DFT results

Within DFT-PBEsol, Bi2 Cl1 O4 Sm1 (P4/mmm) is found to have a near-Fermi-level density of states (DOS, window half-width ≈ 0.2 eV) of 0.744 states/eV per atom, a near-E_F spin polarization of 99.47 % and a highest spin magnetic moment among all atomic sites of 4.965 μ_B.

Hf5 S6 Ti1 (P-62m) (under biaxial strain of +2% in the (0001) plane) was studied in DFT-PBEsol (remark: without LO-TO splitting), where its highest-frequency Γ mode without LO–TO splitting equals 357 cm^-1.